Crystal & Space group & Functional & Energy of mixing from Bi2Te2S and Sb2Te2S in the R-3m structure [meV/atom] \\
\hline
Bi3SbTe4S2 & Pm & DFT (LDA) & 1.918 \\